[WC] ZrTiMoCu intermetallic (F-43m): density of states within about 0.4 eV of the Fermi energy = 0.788 states/eV per atom
[HSE12s] Mo3Ga4 (Immm): density of states within about 0.4 eV of the Fermi energy = 0.409 states/eV per atom
[mBEEF] barium tungsten nitride BaWN₃ (C2/m), (001) surface plane, t_film = 12.4 Å: IP = 3.60 eV
[r2SCAN+D3(BJ)-ATM] La₅Ir₂Zn₅ intermetallic (C2/m): density of states within about 0.4 eV of the Fermi energy = 0.804 states/eV per atom
[PBEsol] gold copper germanide Au₂Cu₈Ge, thin (100)-oriented layer, ~13 Å thick, indexed on the ordered crystal's axes, outermost Au replaced by Ag: density of states within about 0.2 eV of the Fermi energy = 0.350 states/eV per atom
[PBEsol] Ca₆ZnAl intermetallic (C2/m), Znᵢ[0] defect, 32-site supercell, all Δμ = 0 relative to the elemental phases: ΔEf = 0.19 eV
[PBEsol] Ti₄Zn intermetallic (I4/mmm), Ta(Ti) defect (next to 12 Ti), on 1 of 20 sublattice sites: substitution energy = 0.16 eV
[SevenNet-l3i5 (machine-learned potential)] tetragonal AgInSe₂, Lu(Ag) defect, on 1 of 8 sublattice sites: substitution energy = -2.38 eV
[r²SCAN] Ni2Zr3Ge4 (C2/m), neutral Ge vacancy (3-fold site), 27-atom cell: average outward displacement of the defect's nearest neighbors = -0.254 Å, largest host-atom relaxation distance = 0.266 Å
[r2SCAN+rVV10] RuSi₄P₄ (P1), Sn(Si) defect (site 2 of 4), on 1 of 16 sublattice sites (remark: doubtful: the cell isn't fully relaxed): substitution energy = 0.89 eV
[TM] PtSSe (Pm), 2D sheet, layer count 1 (remark: doubtful: it includes the strain energy of another functional's geometry): E_f = -0.33 eV atom⁻¹
[r2SCAN+SOC] ordered In₀.₅Ga₀.₅P₀.₁₂₅Sb₀.₈₇₅ (Pm), Pb(Ga) defect (site 1 of 4), on 1 of 8 sublattice sites (remark: doubtful: it includes the strain energy of another functional's geometry): substitution energy = 1.08 eV
[HSE06] Sn₂Te₂Se (R-3m), 2D sheet, number of layers: 2: WF = 4.86 eV
[PET-OMat-S (machine-learned potential)] Fe5Mn2Ni5 (C2/m): Debye temperature ΘD from the average sound velocity = 467.0 K
[r²SCAN] BaAu₃In₃ intermetallic (Pmmn): cell volume per atom = 24.3 Å³ per atom
[r²SCAN] Pd₂ZnIn intermetallic (P4/mmm), Cd(In) defect, on 1 of 8 sublattice sites: substitution energy = 0.02 eV